[r²SCAN+rVV10//rev-vdW-DF2] elementary step SiH2I* → SiHI* + H* at the Ni/Si-terminated (111) surface of NiSi (remark: the same calculation in rev-vdW-DF2 missed its lab check): activation energy from the adsorbed reactant = 0.36 eV
[RPBE ΔSCF on r²SCAN+rVV10 geometries] bare (111)-oriented iridium surface, C atom (bonded to 2 H and 2 C; C-C 1.52 Å) of intact adsorbed BuSH, surface concentration Γ = 0.98 nm⁻² (remark: not checked against measurements): core-level C 1s binding-energy shift (relative to C bonded to 2 H and 2 C in gaseous BuSH, 1.52 and 1.53 Å from its heavy neighbours, after adding the adsorbate-free surface's work function) = -0.86 eV
[r²SCAN + Kubo-Greenwood on PBEsol geometries] Al3Sc [Pm-3m], randomly placed interstitial H atoms, 5.8 per 100 lattice sites, begun on the site that a DFT search chose, atoms at rest, averaged over directions (remark: not checked against measurements; the extrapolation to zero broadening is over 20% unsure; the interstitials may not be on their most stable site; another site could change it twofold or more): residual resistivity ρ_0 = 10.4 μΩ·cm, concentration-normalised residual resistivity of the defects = 1.8 μΩ cm per % of sites
[harmonic transition-state theory on r²SCAN+rVV10//rev-vdW-DF2] elementary step OSiO* → SiO* + O* at the Al/Ir-terminated (110) surface of IrAl (remark: the same calculation in rev-vdW-DF2 missed its lab check on barriers; a pose that displaces a surface atom is lower): log10 of the backward rate constant in site⁻¹ s⁻¹ at 300 °C and unit coverages = 7.9